First-principles data

Within r2SCAN, a (112) slab of ThPt5Si (thorium platinum silicide) (No. 123) is found to have a surface energy of 1.4 J/m2. Within r2SCAN, a (221) slab of Cs4Li4Cu2Ga2Se5S3 (No. 3) (remark: may be polar) is found to have a surface energy of 0.3 J/m2. Within r2SCAN, a (001) slab of Sc4ZrN5 (scandium zirconium nitride) (No. 65) is found to have a surface energy of 1.4 J/m2. Within r2SCAN, a (0001) slab of CdP2Se3 (No. 143) is found to have a surface energy of 0.0 J/m2. A (10-11) slab of Zr19N20 (zirconium nitride) (No. 160) was studied in r2SCAN, where its surface energy equals 2.0 J/m2. Within r2SCAN, a (110) slab of intermetallic Zr2TiNi2 (No. 58) (NSP calculation) is found to have a surface energy of 1.9 J/m2. Within r2SCAN, a (11-20) slab of TiVMoN3 (titanium vanadium molybdenum nitride) (No. 190) is found to have a surface energy of 3.1 J/m2. Within r2SCAN, the (001) surface of KCu3O4 (P4/mmm) (remark: may be polar) is found to have a surface energy of 0.5 J/m2. Within r2SCAN+rVV10, a (010) slab of Zn3GeTe5 (No. 1) is found to have a surface energy of 0.5 J/m2. Within r2SCAN+rVV10, the (10-11) surface of K6Bi2O (R-3) is found to have a surface energy of 0.3 J/m2. Within r2SCAN, a (110) slab of Rb32ThTi7O32 (rubidium thorium titanium oxide) (No. 1) is found to have a surface energy of 0.3 J/m2. Within r2SCAN, a (001) slab of BaNd2Ir2H12Te (No. 12) is found to have a surface energy of 0.3 J/m2. The (0001) surface of KIn2VN4 (P3121) was studied in r2SCAN, where its surface energy equals 1.0 J/m2. A (001) slab of Li2Hf3N4 (lithium hafnium nitride) (No. 71) was studied in r2SCAN, where its surface energy equals 1.0 J/m2. The (10-14) surface of ilmenite-type ZnTiO3 (R-3) was studied in r2SCAN, where its surface energy equals 0.9 J/m2. Within r2SCAN+rVV10, a (001) slab of HgIn6Te4 (mercury indium telluride) (No. 2) is found to have a surface energy of 0.4 J/m2. Within r2SCAN+rVV10, a (011) slab of Mg2MnN2 (magnesium manganese nitride) (No. 71) is found to have a surface energy of 1.5 J/m2. Within r2SCAN, a (010) slab of Co2NiSi6 (cobalt nickel silicide) (No. 71) (NSP calculation) is found to have a surface energy of 1.8 J/m2. A (1-10) slab of Ca12Ga8Al3Si12AsN36 (No. 1) was studied in r2SCAN, where its surface energy equals 1.8 J/m2. A (1-11) slab of Magnéli phase Ti8O15 was studied in r2SCAN, where its surface energy equals 1.1 J/m2. Within r2SCAN, the (110) surface of Pd3AuN (Pm-3m) is found to have a surface energy of 1.5 J/m2. A (11-23) slab of La3AsS3 (No. 161) was studied in r2SCAN, where its surface energy equals 0.9 J/m2. Within r2SCAN, a (230) slab of cation-ordered wurtzite Zn3WN4 is found to have a surface energy of 1.1 J/m2. The (103) surface of Ac3CBi (Pnma) was studied in r2SCAN, where its surface energy equals 0.6 J/m2.